Crystal & Space group & System & Theory & Remark & Result & experiment \\
\hline
ZrHf4C2N3 & C2/m & - & TM & - & calculated energy band gap 0.0 eV & - \\
Ra2AuO3 & Immm & (001) surface, 6.7 Å film & HSE06 & - & DOS near EF (about ±0.2 eV) 0.060 states/eV per atom & - \\
CoTeI & P2_1/m & - & LDA & doubtful: the gap is so narrow that the bands may be inverted & mh* (harmonic average over directions) 1.193 m_0 & - \\
PtSnNb2S8 & Pm & sheet, 1 layer & LDA & doubtful: it includes the strain energy of another functional's geometry & heat of formation -0.7 eV/atom & - \\
ZrNi3Ge2 & P63/mmc & neutral Ni vacancy (7-fold site), 36-atom cell & r2SCAN & - & mean radial shift ⟨Δr⟩ of the defect's first neighbours (negative if inward) -0.111 Å; greatest distance moved by any host atom 0.170 Å & - \\
CaF2-type platinum dialuminide & - & Zn_Pt defect, 1-in-8 replacement & HSE12s & - & DOS near EF (about ±0.4 eV) 0.327 states/eV per atom & - \\
double perovskite CoPb2TeO6 & C2/m & Ga_Co defect, 1-in-4 replacement & HSE06 & doubtful: it includes the strain energy of another functional's geometry & ΔE_sub 1.1 eV & - \\
La2SrP & Cm & V_Sr[0] defect, 36-atom supercell, elemental reference states & r2SCAN & - & defect formation enthalpy ΔHf 1.1 eV & - \\
Sn5Se4 & P21/c & (010) surface, 11.4 Å film & HSE06 & - & CBM depth below vacuum 4.1 eV & - \\
alpha-quartz germanium oxide & - & - & MACE-MPA-0 (machine-learned potential) & - & bulk modulus K 41 GPa & bulk modulus 39.1 GPa (quartz structure, isothermal, neutron diffraction compression) \\
Al4Au3Sr2Sb & P-4m2 & H_i[0] defect, periodic cell with 30 atoms & PBEsol & - & DOS near EF (about ±0.4 eV) 0.392 states/eV per atom & - \\
NdRbO2 & R-3m & (11-20) facet, slab thickness = 3.6 Å & MACE-MPA-0 (machine-learned potential) & - & surface energy 0.6 J m⁻² & - \\
RbCsTeSe & P3m1 & - & PBEsol & - & cell length a 5.711 Å; unit cell dimension c 6.117 Å & - \\
CuNi2Ge4 & R-3m & - & BEEF-vdW & doubtful: it includes the strain energy of another functional's geometry & heat of formation -0.1 eV/atom & - \\
CoIr3Ru & - & (001) slab, ~10 Å thick, indexed on the ordered crystal's axes & PBEsol & - & calculated energy band gap 0.0 eV & - \\
Pt2Rh3Ru2 & C2/m & - & r2SCAN+SOC & - & DOS near EF (about ±0.4 eV) 1.182 states/eV per atom & - \\
orthorhombic silicon diphosphide & Pnma & Ge_P defect (site 1 of 4), 1-in-32 replacement & rVV10 & - & total spin moment ms of the cell 1 Bohr magnetons; maximum spin magnetic moment on a single atom 0.194 Bohr magnetons & - \\
GaMg2 & P-62m & (10-10) facet, slab thickness = 13.4 Å & HSE06 & - & work function 3.9 eV & - \\
GeAs2Te4 & R-3m & Re_Te defect (3-fold site), 1-in-16 replacement & PET-OMat-S (machine-learned potential) & doubtful: it includes the strain energy of another functional's geometry & ΔE_sub 1.6 eV & - \\
Pb3ZnSe4 & Pm-3m & - & MACE-MPA-0 (machine-learned potential) & doubtful: the cell and its end members may not have kept one structure & mixing energy relative to PbSe and ZnSe in the Fm-3m structure 112.6 meV per atom & - \\
Mo3WNb & I4mm & (100) facet, slab thickness = 7.9 Å & HSE06 & - & DOS near EF (about ±0.2 eV) 0.685 states/eV per atom & - \\
In2AuAg3Ba3 & Cm & - & PET-MAD-S 1.6 (machine-learned potential) & - & mean atomic volume 30 Å3/atom & - \\
Ga3AlN4 & Fmm2 & In substituting for Al, 1 in 4 & r2SCAN & - & cell length a 6.372 Å; unit-cell parameter b 12.74 Å; unit cell dimension c 9.002 Å; ⟨d⟩ from the doped site to its 4 NNs 2.108 Å; change in average atomic volume 2.631 % & - \\
Al3Cu7Ag2 & Imm2 & V_Cu[0] defect (site 2 of 4), periodic cell with 36 atoms & PBEsol & - & DOS near EF (about ±0.4 eV) 0.273 states/eV per atom & - \\
Sr2Mg4Sn3Bi & P-4m2 & neutral Sn vacancy (5-fold site), 30-atom cell & r2SCAN+SOC & doubtful & DOS near EF (about ±0.4 eV) 0.290 states/eV per atom & - \\
Zn6SSe2Te3 & Cm & Sb_Se defect (site 2 of 2), 1-in-4 replacement & r2SCAN & doubtful & calculated widest gap in the density of states around EF 0.568 eV & - \\
NiRhMg4 & P4/mmm & (110) facet, slab thickness = 4.4 Å & PBEsol & - & DOS near EF (about ±0.2 eV) 0.648 states/eV per atom & - \\
NiLaAs2 & P4/nmm & - & HSE12 & - & calculated energy band gap 0.0 eV & - \\
K3H2F & Immm & Se_F defect, 1-in-5 replacement & PBEsol+D3(BJ) & doubtful: it includes the strain energy of another functional's geometry & ΔE_sub 5.6 eV & - \\
Ag4SiSe4 & Cm & - & PBEsol & without LO-TO splitting & highest phonon wavenumber at q = 0 (without LO–TO splitting) 392 cm⁻¹ & - \\
strontium metavanadate (SrV2O6) & C2/m & (110) facet, slab thickness = 13.4 Å & revTPSS & doubtful: it includes the strain energy of another functional's geometry & surface energy 0.4 J m⁻² & - \\
Pb4CaS5 & Immm & (001) facet, slab thickness = 10.4 Å & SG4 & - & surface energy 0.6 J m⁻² & - \\